First-principles data

At the PBEsol level, C [Fd-3m] (+3.6% biaxial strain in the (001) plane) (remark: doubtful) shows an energy relative to the unstrained cell of 45.50 meV/atom.
At the GFN1-xTB (tight binding) level, orthorhombic BN [Fmm2] (-1.2% biaxial strain in the (010) plane) shows an energy relative to the unstrained cell of 9.275 meV/atom and a mean in-plane stress, positive in tension of -13.73 GPa.
At the rigid-ion Morse (force field) level, rutile GeO₂ (+2.25% biaxial strain in the (001) plane) shows an energy relative to the unstrained cell of 13.54 meV/atom and a mean in-plane stress, positive in tension of 9.671 GPa.
At the PBE level, rhombohedral FeMnC₂O₆ [R3̄] (+3% biaxial strain in the (0001) plane, other dimensions held) (remark: doubtful) shows an energy relative to the unstrained cell of 16.10 meV/atom.
According to EAM (force field), bcc W (-3% biaxial strain in the (001) plane) has an energy relative to the unstrained cell of 50.75 meV/atom and a mean in-plane stress, positive in tension of -17.00 GPa.
According to r²SCAN, SiO2 [P6222] (+3% uniaxial strain along [0001]) has an energy relative to the unstrained cell of 4.070 meV/atom and a uniaxial stress, positive in tension of 3.395 GPa.
At the PET-MAD-S 1.6 (machine-learned potential) level, monoclinic AlGa₂SbAs₂ [Cm] (+2% biaxial strain in the (001) plane) shows an energy relative to the unstrained cell of 6.423 meV/atom and a mean in-plane stress, positive in tension of 2.083 GPa.
According to SevenNet-0 (machine-learned potential), orthorhombic NbTaTiN₃ [Imm2] (+3.6% biaxial strain in the (010) plane, other dimensions held) has an energy relative to the unstrained cell of 52.92 meV/atom and a mean in-plane stress, positive in tension of 20.09 GPa.